{"formula": "HfZr3Ni2", "sg": "P4mm", "xc": "r2SCAN", "mean atoms-in-molecules (AIM) basin volume for Hf [Å³]": 17.8, "mean atoms-in-molecules (AIM) basin volume for Zr [Å³]": 17.4, "mean atoms-in-molecules (AIM) basin volume for Ni [Å³]": 19.0}
{"formula": "RaB₄S₇", "sg": "Pmn2₁", "xc": "r2SCAN", "mean atoms-in-molecules (AIM) basin volume for Ra [Å³]": 27.8, "mean atoms-in-molecules (AIM) basin volume for B [Å³]": 3.9, "mean atoms-in-molecules (AIM) basin volume for S [Å³]": 23.2}
{"formula": "CaGaAs", "sg": "Cmcm", "xc": "r2SCAN", "mean atoms-in-molecules (AIM) basin volume for Ca [Å³]": 14.3, "mean atoms-in-molecules (AIM) basin volume for Ga [Å³]": 20.7, "mean atoms-in-molecules (AIM) basin volume for As [Å³]": 35.6}
{"formula": "CsTl₂F₃", "sg": "Pmc2₁", "xc": "r2SCAN+rVV10", "mean atoms-in-molecules (AIM) basin volume for Cs [Å³]": 30.3, "mean atoms-in-molecules (AIM) basin volume for Tl [Å³]": 30.4, "mean atoms-in-molecules (AIM) basin volume for F [Å³]": 16.0}
{"formula": "ordered Rb₀.₂₅K₀.₇₅I", "sg": "P2/c", "xc": "r2SCAN+rVV10", "mean atoms-in-molecules (AIM) basin volume for Rb [Å³]": 29.9, "mean atoms-in-molecules (AIM) basin volume for K [Å³]": 23.2, "mean atoms-in-molecules (AIM) basin volume for I [Å³]": 63.6}
{"formula": "Y₄SbPS₂", "sg": "P2/m", "xc": "r2SCAN", "mean atoms-in-molecules (AIM) basin volume for Y [Å³]": 15.7, "mean atoms-in-molecules (AIM) basin volume for Sb [Å³]": 37.7, "mean atoms-in-molecules (AIM) basin volume for P [Å³]": 31.5, "mean atoms-in-molecules (AIM) basin volume for S [Å³]": 29.0}
{"formula": "RbSb", "sg": "P212121", "xc": "r2SCAN+rVV10", "mean atoms-in-molecules (AIM) basin volume for Rb [Å³]": 31.9, "mean atoms-in-molecules (AIM) basin volume for Sb [Å³]": 51.5}
{"formula": "Cs2RbGe2Br7", "sg": "C2/m", "xc": "r2SCAN+rVV10", "mean atoms-in-molecules (AIM) basin volume for Cs [Å³]": 40.0, "mean atoms-in-molecules (AIM) basin volume for Rb [Å³]": 31.2, "mean atoms-in-molecules (AIM) basin volume for Ge [Å³]": 17.1, "mean atoms-in-molecules (AIM) basin volume for Br [Å³]": 39.4}
{"formula": "Li3ScF6", "sg": "P-3c1", "xc": "r2SCAN", "mean atoms-in-molecules (AIM) basin volume for Li [Å³]": 2.9, "mean atoms-in-molecules (AIM) basin volume for Sc [Å³]": 8.1, "mean atoms-in-molecules (AIM) basin volume for F [Å³]": 14.4}
{"formula": "KPO2NH", "sg": "R-3", "xc": "r2SCAN", "mean atoms-in-molecules (AIM) basin volume for K [Å³]": 19.5, "mean atoms-in-molecules (AIM) basin volume for P [Å³]": 3.3, "mean atoms-in-molecules (AIM) basin volume for O [Å³]": 18.4, "mean atoms-in-molecules (AIM) basin volume for N [Å³]": 15.7, "mean atoms-in-molecules (AIM) basin volume for H [Å³]": 2.5}
{"formula": "PbGaO(BO₃)", "sg": "Pnma", "xc": "r2SCAN", "mean atoms-in-molecules (AIM) basin volume for Pb [Å³]": 23.8, "mean atoms-in-molecules (AIM) basin volume for Ga [Å³]": 7.0, "mean atoms-in-molecules (AIM) basin volume for B [Å³]": 1.7, "mean atoms-in-molecules (AIM) basin volume for O [Å³]": 13.4}
{"formula": "Y₂Pd₅Au", "sg": "I4/mmm", "xc": "r2SCAN", "mean atoms-in-molecules (AIM) basin volume for Y [Å³]": 13.2, "mean atoms-in-molecules (AIM) basin volume for Pd [Å³]": 18.5, "mean atoms-in-molecules (AIM) basin volume for Au [Å³]": 20.6}